Computed values

## 4H-silicon carbide, Al at an interstitial site (Alᵢ), 4H polytype, charge +3, no free-carrier scattering, 1e20 defects/cm³
HSE06 (partly with r2SCAN force constants) + T-matrix and Boltzmann transport results
remark: the same calculation in r2SCAN missed its lab check on dopants that give free carriers; the defect's scattering is probably a little low
phonon thermal conductivity normal to the c-axis at 300 K: 293 W/m·K
lattice thermal conductivity along the c axis at 300 K: 259 W/m·K

## cubic diamond (carbon), Pt on a lattice site (PtC), charge +1, 1 unpaired electron, no free-carrier scattering
HSE06 (partly with r2SCAN force constants) + T-matrix and Boltzmann transport results
remark: the same calculation in r2SCAN missed its lab check on dopants that give free carriers; leaves out scattering by the defect's spin or reorientation; rough, as it's largely extrapolated to long waves; rough, as its electronic state depends on the k-points; the force constants are rough
k_L (300 K, defect conc. 1e21 cm⁻³): 65.5 W/m·K